First-principles data

B2 CoFe (Pm-3m), Ru(Co), 25% Ru by PBE -> lattice parameter a 2.887 Å, mean dopant–neighbour distance over the 8 closest atoms 2.501 Å, per-atom volume change ΔV/V_0 4.887 %